First-principles data

## Cu2InGaS4 [I-42m]
r²SCAN results
magnetic moment: 0.0 μB/atom

## Cu17Sn2 [R-3m]
r²SCAN results
magnetic moment: 0.0 μB/atom

## Ba2ZnGe2S7 [P-42_1m]
r²SCAN+rVV10 results
magnetic moment: 0.0 μB/atom

## Sc2PS [R-3m]
r²SCAN results
magnetic moment: 0.0 μB/atom

## LuFeC2 [Amm2]
r²SCAN results
remark: the magnetic order is undecided
magnetic moment: 0.4 μB/atom

## Mg15PdHf8O32 [P1]
r²SCAN results
magnetic moment: 0.0 μB/atom

## NiSeO4 [Cmcm]
r²SCAN results
magnetic moment: 0.0 μB/atom

## Cr8Ru [I4/mmm]
r²SCAN+rVV10 results
magnetic moment: 0.0 μB/atom

## AlAsO3 [Pnma]
rev-vdW-DF2 results
magnetic moment: 0.0 μB/atom

## Mg8ZnN6 [P63/mcm]
HSE results
magnetic moment: 0.0 μB/atom

## ThNiBN [P4/nmm]
r²SCAN results
magnetic moment: 0.0 μB/atom

## SrCoRuO5 [C2/c]
r²SCAN results
magnetic moment: 0.1 μB/atom

## CaMgGe [Pnma]
r²SCAN results
magnetic moment: 0.0 μB/atom

## Ti8N5 [C2/m]
r²SCAN results
magnetic moment: 0.0 μB/atom

## Hf2TaC2 [C2/c]
r²SCAN results
magnetic moment: 0.0 μB/atom

## TiSnSb [Fddd]
r²SCAN results
magnetic moment: 0.0 μB/atom